* tetragonal Mg2Zr2Ti (I4/mmm), (110) surface, 6.4 Å film: HSE06 calculated band gap 0.0 eV
* MoRhPt (I4mm), (110) surface, 9.7 Å film: PBEsol calculated band gap 0.0 eV
* SrMnSi (P4/nmm), (100) surface, 3.9 Å film: r2SCAN calculated band gap 0.0 eV
* ZrNb2V3Ir2 (C2): r2SCAN calculated band gap 0.0 eV
* orthorhombic SnPtO4 (Cmmm): HSE06 calculated band gap 1.4 eV
* hexagonal TiBiSe2 (P-6m2): PBEsol+DMFT calculated band gap 0.0 eV
* tetragonal Fe2IrAl3 (P4/mmm): HSE06 calculated band gap 0.0 eV
* BaZnAl3 (I-4m2), (100) surface, 6.7 Å film: r2SCAN calculated band gap 0.0 eV
* orthorhombic copper zinc germanium selenide (Cu2ZnGeSe4) (Fmm2): BEEF-vdW calculated band gap 0.0 eV [observed: Cu2ZnGeSe4 (phase not stated): band gap = 1.63 eV (direct)]
* triclinic ordered K0.5Na0.5Ta0.5Nb0.5S3 (P1): LDA (remark: doubtful: the gap is so narrow that the bands may be crossed or inverted) calculated band gap 0.1 eV
* K2PtSe2 (C2/m): PBEsol calculated band gap 0.9 eV
* orthorhombic Rh2Ni (Pmmn), (001) surface, 15.5 Å film: HSE03 calculated band gap 0.0 eV